{"compound": "orthorhombic ordered Ge0.25Si0.75O2", "space_group": "Cmmm", "system": "fluorine-on-oxygen substitution (F(O)) (site 3 of 3), site fraction 1/32", "method": "PBEsol", "energy of substitution [eV]": 2.89}
{"compound": "trigonal Ti3CN2", "space_group": "P-3m1", "system": "oxygen-on-nitrogen substitution (O(N)), site fraction 1/8", "method": "SevenNet-0 (machine-learned potential)", "energy of substitution [eV]": -1.70}
{"compound": "trigonal In2GaTe2Se", "space_group": "P3m1", "method": "TPSS", "N(E) within ~0.4 eV of E_F [states/eV per atom]": 0.402}
{"compound": "MoPt2-type VNi2 (100)", "system": "5.0 Å thin film", "method": "MEAM (force field)", "γ_surf [J/m²]": 2.42}
{"compound": "InGaAlAs3", "space_group": "P3m1", "method": "PBEsol", "VRH shear modulus G [GPa]": 35.08, "Young's modulus E in the Hill approximation [GPa]": 89.12, "C11 [GPa]": 116.3, "C12 [GPa]": 40.23, "C13 [GPa]": 34.76}
{"compound": "orthorhombic ordered W0.5Mo0.5Te2", "space_group": "Pmn21", "system": "2D sheet, 1L", "method": "LDA", "vacuum work function [eV]": 4.75}
{"compound": "orthorhombic CsK2RbN2O16Br2", "space_group": "C222", "method": "MACE-MPA-0 (machine-learned potential)", "highest Γ-point phonon frequency of the simulation cell [cm-1]": 855.7}
{"compound": "orthorhombic ordered GeTe0.5Se0.5", "space_group": "Pmc21", "system": "2D sheet, layer count 4", "method": "rev-vdW-DF2", "average distance from each atom to its closest neighbor [Å]": 2.633, "vertical height h between the lowest and highest atoms [Å]": 20.11, "average layer spacing d_avg [Å]": 5.788}
{"compound": "tetragonal Li6O2ClBr", "space_group": "P4/mmm", "system": "neutral oxygen vacancy defect (Vac(O)), calculated in a cell of 30 atoms", "method": "HSEsol", "calculated maximum gap around the Fermi energy [eV]": 3.462, "calculated ε(lowest unoccupied) − ε(highest occupied) [eV]": 2.215}
{"compound": "GeCSi8", "space_group": "P1", "method": "SevenNet-l3i5 (machine-learned potential)", "E_f [eV atom⁻¹]": 0.12}
{"compound": "rhombohedral Na3LiTa4O12", "space_group": "R32", "method": "PBEsol", "formation energy referenced to the R-3c phases of LiTaO3 and NaTaO3 [meV/atom]": 12.53}
{"compound": "hexagonal TiPdGe", "space_group": "P-62m", "method": "PBE", "remark": "doubtful: it includes the strain energy of another functional's geometry", "E_f [eV atom⁻¹]": -0.65}
{"compound": "Sr2MgH6", "space_group": "P-3m1", "system": "neutral H vacancy, 27-atom cell", "method": "PBEsol", "highest spin moment of any atom [μ_B]": 0.037}
{"compound": "Sn2ZrPtS4Se4", "system": "2D sheet", "method": "r2SCAN", "remark": "doubtful", "electron band mass [mₑ]": 0.40}
{"compound": "trigonal Al2Cu", "space_group": "P-3m1", "system": "neutral copper vacancy defect (Vac(Cu)), calculated in a cell of 27 atoms", "method": "LDA", "N(E) within ~0.4 eV of E_F [states/eV per atom]": 0.275}
{"compound": "FeRh", "system": "(110) surface slab, ≈10 Å thick, Fe → Al substitution at the outermost Fe sites", "method": "LDA", "vacuum work function [eV]": 4.89}
{"compound": "CoAl2", "space_group": "P-3m1", "method": "PBEsol", "cell length a [Å]": 2.761, "c-axis lattice parameter [Å]": 6.081, "mass per unit volume [g cm⁻³]": 4.671, "average distance from each atom to its closest neighbor [Å]": 2.434, "smallest interatomic separation [Å]": 2.434}
{"compound": "CuPt-ordered Ga0.5Al0.5As (11-20)", "space_group": "R3m", "system": "8.1 Å thin film", "method": "PBE", "average distance from each atom to its closest neighbor [Å]": 2.468, "film thickness (nucleus to nucleus) [Å]": 6.625, "smallest interatomic separation [Å]": 2.450}
{"compound": "hexagonal ZrTi2 (11-20)", "space_group": "P-6m2", "system": "11.7 Å thin film", "method": "EAM (force field)", "γ_surf [J/m²]": 1.30}
{"compound": "Cr3Si-type Mo3Os", "system": "ruthenium-on-osmium substitution (Ru(Os)), site fraction 1/8", "method": "SevenNet-l3i5 (machine-learned potential)", "energy of substitution [eV]": 0.05}
{"compound": "2H-SnS2", "system": "hafnium-on-tin substitution (Hf(Sn)), site fraction 1/9", "method": "SevenNet-0+D3(BJ) (machine-learned potential)", "energy of substitution [eV]": -3.50}
{"compound": "MoS2", "system": "phosphorus-on-sulfur substitution (P(S)) in a sheet, site fraction 1/24", "method": "r2SCAN", "vacuum work function [eV]": 6.03}
{"compound": "rhombohedral ordered Sn0.5Si2.5N4", "space_group": "R-3m", "system": "neutral oxygen interstitial (O(i)), 28-atom cell, μ_i = μ_i(pure element)", "method": "MACE-MPA-0 (machine-learned potential)", "defect formation enthalpy ΔH_f [eV]": 1.12}
{"compound": "C11b WSi2 (110)", "system": "6.9 Å thin film", "observed": "WSi2 (hexagonal, P6222): band gap 0.4 eV (film, from temperature dependence of resistivity, resistivity versus temperature)", "method": "PBE", "calculated VBM–CBM gap [eV]": 0.00}
{"compound": "rhombohedral BeSiP2", "space_group": "R3m", "system": "neutral beryllium vacancy defect (Vac(Be)), calculated in a cell of 52 atoms", "method": "PBEsol", "mean radial displacement of the defect's first coordination shell (positive outward) [Å]": -0.119, "largest displacement of a host atom [Å]": 0.122}
{"compound": "zinc-blende AlAs", "space_group": "F-43m", "system": "neutral Al vacancy, 32-atom cell", "method": "LDA", "remark": "doubtful: the moment doesn't fit the electron count, so bands are partly filled on this k-mesh", "net spin magnetic moment per cell [μ_B]": 1.677, "highest spin moment of any atom [μ_B]": 0.285}
{"compound": "Cd2MgZnS2Se2", "space_group": "Fmm2", "method": "PET-OMat-S (machine-learned potential)", "transverse acoustic velocity v_T in polycrystalline form [km/s]": 2.121, "θ_D from elastic constants [K]": 240.4}
{"compound": "SrLa", "space_group": "P-6m2", "system": "(11-20) surface, 7.7 Å film", "method": "PBEsol", "N(E) within ~0.2 eV of E_F [states/eV per atom]": 1.875}
{"compound": "tetragonal Cd4TeSe2S", "space_group": "P-42m", "method": "PBEsol+D3(BJ)", "isotropic aggregate V_P [km/s]": 3.631, "transverse acoustic velocity v_T in polycrystalline form [km/s]": 1.589, "θ_D from elastic constants [K]": 176.3}
{"compound": "layered LiMoO2 (11-20)", "space_group": "R-3m", "system": "5.5 Å thin film", "method": "PBE", "VBM depth below vacuum [eV]": 3.11}
{"compound": "trigonal LuScGa2O6", "space_group": "P-3m1", "method": "PBE", "reciprocal of the direction-averaged inverse hole effective mass [mₑ]": 1.189}
{"compound": "orthorhombic PbCd2S3 (100)", "space_group": "Imm2", "system": "4.2 Å thin film", "method": "PBEsol", "electron affinity [eV]": 3.15}